Calculated properties

Within PBE0-D3(BJ)/SMD//B3LYP-D4, the reaction in water of the H$_{2}$F$_{3}$⁻ anion with the silicon nitride model compound Si(NH$_{2}$)$_{2}$(OH)-NHSiH$_{3}$ to break the Si–N bond (associative attack at 1 molar etchant, with 3 more water molecules included explicitly) (remark: this method missed its lab check; probably overstates the barrier, as another protonated group would leave first; ωB97M-V's Si-N barriers are far below those from measured etch rates) is found to have a Gibbs free energy barrier at 25 °C (largest rise from the reactants or any preceding minimum) of 46.0 kJ mol⁻¹ and a lg(k/s⁻¹) per bond from Eyring theory at 25 °C and c(etchant) = 1 mol/L of 4.7.
CHNH$_{2}$* dissociation to CNH$_{2}$* + H* at the (111) surface of rhodium was studied in harmonic transition-state theory on r2SCAN+rVV10//rev-vdW-DF2 (remark: the same calculation in rev-vdW-DF2 missed its lab check on barriers; the slab's lower magnetic state isn't used), where its log10 of the forward rate coefficient in s⁻¹ at 200 °C equals 10.4, its log10 of the forward rate coefficient in s⁻¹ at 300 °C equals 11.1, its log10 of the forward rate coefficient in s⁻¹ at 400 °C equals 11.6 and its log10 of the reverse rate coefficient in s⁻¹ per surface site at 300 °C, for unit coverages of the reacting species equals 3.7.
An O atom (neighbours In at 2.13 Å (which has 7 O), In at 2.14 Å (5 O), In at 2.16 Å (6 O), In at 2.32 Å (6 O)) in non-crystalline In-Ga oxide of metal composition In:Ga = 3:1 (melt-quench model no. 1, without defects, 1 eV smearing, energy calibration from the experimental ZnO peak position) was studied in r2SCAN with half a core hole (remark: such values missed their lab check; a learned potential made the glass), where its O K-edge absorption threshold (taken at a cross-section of 0.25 Mb) equals 531.61 eV, its O K-edge XAS centroid (528–548 eV) equals 538.48 eV, its O K-edge XAS peak position (1st of 2 peaks) equals 533.6 eV and its O K-edge NEXAFS peak energy (2nd peak out of 2) equals 537.8 eV.
Within r2SCAN+rVV10, amorphous SiO$_{2}$ bearing 4.1 Si-CH$_{3}$ per nm², with adsorbed Mo(C$_{6}$H$_{6}$)$_{2}$ (non-dissociative adsorption, θ = 0.69 nm⁻²) (remark: not checked against measurements; one small patch, and a learned potential made the glass) is found to have an E$_{ads}$ (negative for stable adsorption) of -0.57 eV.
Within harmonic transition-state theory on r2SCAN+rVV10//rev-vdW-DF2, the surface reaction CH$_{3}$C(CH$_{2}$)N_ads → CH$_{2}$C(CH$_{2}$)N_ads + H_ads on NiSi(111), Ni/Si termination (remark: the same calculation in rev-vdW-DF2 missed its lab check on barriers; the surface itself rearranges) is found to have a log10 of the reverse rate coefficient in s⁻¹ per surface site at 300 °C, for unit coverages of the reacting species of -1.3.
thermal ALD of Ru on Ru(0001) using Ru(tmm)(CO)$_{3}$ and NH$_{3}$ (doses: 10 Pa for 2 s then 100 Pa for 10 s, with 5 s purges, tmm: trimethylenemethane) was studied in a mean-field microkinetic model on optB88-vdW//rev-vdW-DF2 (worse than guessing on published processes) (remark: this model missed its lab check; the model has no sink for the precursor's carbon, so any that stays limits growth; unlimited, CVD-like growth from an endless supply of gas, with solid C favoured; the precursor alone deposits more if its residues can form a compound), where its net Ru deposition per ALD cycle at 400 °C equals 6.2 atoms/nm².
Within RPBE, an interstitial C atom ($\mathrm{C_{i}}$) in Cu$_{2}$Al$_{3}$ [P$\bar{3}$m1] (remark: not checked against measurements) is found to have a formation energy relative to the most stable C site in the extreme Cu-rich limit, where a native defect has zero formation energy of 0.71 eV, a formation energy relative to the most stable C site in the extreme Al-rich limit, where a native defect has zero formation energy of 1.03 eV and a relative formation energy of C (most stable site = 0) at chemical potentials midway between the two limits of 0.87 eV.
gaseous CHF2Br⁻ (doublet, in loosely held pieces, anion of: bromodifluoromethane) was studied in ωB97X-D3(BJ), where its ZPE equals 0.532 eV, its lowest harmonic vibrational wavenumber equals 66 cm^-1 and its highest harmonic frequency equals 2987 cm^-1.